Simulation summary

formula	system	theory	remark	binding energy with an adjacent tungsten vacancy, positive when binding is favorable [eV]
In at an W site in a-W39Si23N38	site average	DFT (r2SCAN)	not checked against measurements; a learned potential made the glass; some hops differ from the host atom's; sites were chosen for an easy hop of the host's atom	0.81